r2SCAN meta-GGA predicts that Os3Zn2B2 in P63/mmc has a crystal density of 14.28 g/cc, an energy relative to the most stable decomposition products of 92 meV atom⁻¹, a cohesive energy per atom of 5.76 eV/atom and a density of states at the Fermi level of 0.31 per eV per atom. r2SCAN meta-GGA gives Bi12GaO20 in I23 a crystal density of 9.27 g/cc, an energy relative to the most stable decomposition products of 23 meV atom⁻¹, a cohesive energy per atom of 3.95 eV/atom and a density of states at the Fermi level of 0.38 per eV per atom. r2SCAN meta-GGA gives SrZn12 in Ima2 a crystal density of 6.68 g/cc, an energy relative to the most stable decomposition products of 70 meV atom⁻¹, a cohesive energy per atom of 1.65 eV/atom and a density of states at the Fermi level of 0.27 per eV per atom. r2SCAN meta-GGA gives Na10TaGaP6 in P21 a crystal density of 2.84 g/cc, an energy relative to the most stable decomposition products of -4 meV atom⁻¹ and a cohesive energy per atom of 2.93 eV/atom. r2SCAN meta-GGA gives Ag3Bi4O12 in R-3 a crystal density of 8.28 g/cc, an energy relative to the most stable decomposition products of 106 meV atom⁻¹, a cohesive energy per atom of 3.37 eV/atom and a density of states at the Fermi level of 0.29 per eV per atom. DFT (PBEsol) gives Ga2Ge2O7 in Fd-3m a crystal density of 6.21 g/cc and an energy relative to the most stable decomposition products of 210 meV atom⁻¹. r2SCAN meta-GGA gives MnN (manganese mononitride) in P6_3/mmc a crystal density of 5.33 g/cc, an energy relative to the most stable decomposition products of 11 meV atom⁻¹, a cohesive energy per atom of 4.58 eV/atom and a density of states at the Fermi level of 0.26 per eV per atom. r2SCAN+U gives GdCuMg2Mo6O16 in P3m1 a crystal density of 6.09 g/cc and an energy relative to the most stable decomposition products of 133 meV atom⁻¹. r2SCAN meta-GGA gives Zn7Mo15TcO52(PO4) in P1 a crystal density of 3.43 g/cc and a cohesive energy per atom of 5.25 eV/atom. r2SCAN meta-GGA predicts that CsGaS2-mC64 in C2/c has a crystal density of 3.87 g/cc, an energy relative to the most stable decomposition products of -56 meV atom⁻¹ and a cohesive energy per atom of 3.61 eV/atom. r2SCAN meta-GGA gives SmIrIn in P-62m a crystal density of 11.56 g/cc, an energy relative to the most stable decomposition products of -8 meV atom⁻¹ and a density of states at the Fermi level of 0.70 per eV per atom. r2SCAN+rVV10 predicts that Rb2ZrSb2Te6 in C2/m has a crystal density of 5.03 g/cc, an energy relative to the most stable decomposition products of -7 meV atom⁻¹ and a cohesive energy per atom of 3.30 eV/atom. r2SCAN+rVV10 predicts that Ca3Pb3Bi6Te16 in C2/m has a crystal density of 6.91 g/cc, an energy relative to the most stable decomposition products of 60 meV atom⁻¹ and a cohesive energy per atom of 3.15 eV/atom. r2SCAN+rVV10 gives ZnGaS2Cl in P-3m1 a crystal density of 3.51 g/cc, an energy relative to the most stable decomposition products of 170 meV atom⁻¹ and a cohesive energy per atom of 3.32 eV/atom. r2SCAN meta-GGA predicts that HfTi2TaVC5 in Cm has a crystal density of 8.87 g/cc, an energy relative to the most stable decomposition products of 77 meV atom⁻¹, a cohesive energy per atom of 7.48 eV/atom and a density of states at the Fermi level of 0.31 per eV per atom. r2SCAN meta-GGA predicts that W2FeNiB2 in Pmn2_1 has a crystal density of 13.52 g/cc, an energy relative to the most stable decomposition products of 57 meV atom⁻¹, a cohesive energy per atom of 6.60 eV/atom and a density of states at the Fermi level of 0.35 per eV per atom. r2SCAN meta-GGA predicts that Hf2AlC MAX phase in P63/mmc has a crystal density of 9.94 g/cc, an energy relative to the most stable decomposition products of 24 meV atom⁻¹, a cohesive energy per atom of 6.75 eV/atom and a density of states at the Fermi level of 0.27 per eV per atom. Measurements on Hf2AlC (P63/mmc) find a density of 9.94 g/cm³ (theoretical density from lattice parameters). r2SCAN+rVV10 predicts that RaB2O4 in Pbcn has a crystal density of 5.00 g/cc, an energy relative to the most stable decomposition products of 25 meV atom⁻¹ and a cohesive energy per atom of 6.53 eV/atom. r2SCAN meta-GGA predicts that ferroelectric LN in R3c has a crystal density of 4.64 g/cc and a cohesive energy per atom of 6.10 eV/atom. Experiment gives LiNbO3 (R3c) a density of 4.64 g/cm³ (trigonal, X-ray density). r2SCAN meta-GGA predicts that Mg2CdZn2S5 in C2 has a crystal density of 3.43 g/cc, an energy relative to the most stable decomposition products of 22 meV atom⁻¹ and a cohesive energy per atom of 3.42 eV/atom. r2SCAN meta-GGA predicts that anticotunnite disodium sulfide has a crystal density of 2.04 g/cc, an energy relative to the most stable decomposition products of 35 meV atom⁻¹ and a cohesive energy per atom of 2.94 eV/atom. Experimentally, Na2S (Fm-3m) has a density of 1.86 g/cm³ (298 K) and a cohesive energy of 204.7 kcal/mol (experimental atomization energy per formula unit). DFT (PBEsol) predicts that Sc15Ru8OsPt7Si in Cm has a crystal density of 9.89 g/cc, an energy relative to the most stable decomposition products of 51 meV atom⁻¹ and a density of states at the Fermi level of 0.22 per eV per atom. r2SCAN meta-GGA gives ZnTiN2 in Pna21 a crystal density of 4.90 g/cc, an energy relative to the most stable decomposition products of -57 meV atom⁻¹ and a cohesive energy per atom of 5.00 eV/atom. r2SCAN meta-GGA gives ordered BaTe0.5Se2.5 in Cmm2 a crystal density of 5.56 g/cc, an energy relative to the most stable decomposition products of 8 meV atom⁻¹ and a cohesive energy per atom of 3.62 eV/atom. r2SCAN+rVV10 predicts that Cu3VO4 (copper(I) orthovanadate) in I-42m has a crystal density of 5.60 g/cc, an energy relative to the most stable decomposition products of 65 meV atom⁻¹ and a cohesive energy per atom of 4.94 eV/atom. r2SCAN+rVV10 predicts that ordered K0.5Na0.5AlTeSe in C2/c has a crystal density of 3.61 g/cc, an energy relative to the most stable decomposition products of 20 meV atom⁻¹ and a cohesive energy per atom of 3.56 eV/atom. r2SCAN meta-GGA predicts that Cu6Ni2O7 in Fm-3m has a crystal density of 7.02 g/cc, an energy relative to the most stable decomposition products of 177 meV atom⁻¹, a cohesive energy per atom of 4.14 eV/atom and a density of states at the Fermi level of 0.51 per eV per atom. DFT (PBEsol) predicts that Ba4SrNiBi2 in Pbam has a crystal density of 6.09 g/cc, an energy relative to the most stable decomposition products of 62 meV atom⁻¹ and a density of states at the Fermi level of 0.83 per eV per atom. r2SCAN meta-GGA gives Ce2Ta2C3 in C2/m a crystal density of 10.77 g/cc, a cohesive energy per atom of 7.24 eV/atom and a density of states at the Fermi level of 0.691 per eV per atom. r2SCAN+U gives Mo7(PO4)6 in P-1 a crystal density of 4.49 g/cc and an energy relative to the most stable decomposition products of 65 meV atom⁻¹. r2SCAN meta-GGA predicts that La2Y68Hf3Mo11O144 in P1 has a crystal density of 5.50 g/cc, an energy relative to the most stable decomposition products of 14 meV atom⁻¹ and a cohesive energy per atom of 6.98 eV/atom. r2SCAN+rVV10 gives Bi3Sb2Cl15 in Cc a crystal density of 4.42 g/cc, an energy relative to the most stable decomposition products of 14 meV atom⁻¹ and a cohesive energy per atom of 2.81 eV/atom.